Computed values

gaseous FeCl (name: iron monochloride) was studied in ωB97M-V//ωB97X-D3(BJ) (remark: not checked against measurements), where its anion vertical detachment energy equals 1.80 eV.
gaseous Hf(NH2)2 (name: diamidohafnium) was studied in r²SCAN-D4//ωB97X-D3(BJ) (remark: not checked against measurements; more diffuse functions might bind the anion more), where its anion vertical detachment energy equals 0.57 eV.
gaseous CoI (name: cobalt monoiodide) was studied in PBE0-D3(BJ)//ωB97X-D3(BJ) (remark: not checked against measurements; includes a large, rough spin-orbit shift; a ground state's spin is unsure; probably a little low, as the bonds to iodine come out too short), where its anion vertical detachment energy equals 1.57 eV.
gaseous ZnEt2(SMe2) (name: (dimethyl sulfide)diethylzinc) was studied in r²SCAN-D4//ωB97X-D3(BJ) (remark: not checked against measurements; more diffuse functions might bind the anion more; the ion is at best metastable), where its anion vertical detachment energy (the anion is in loosely held pieces) equals 0.31 eV.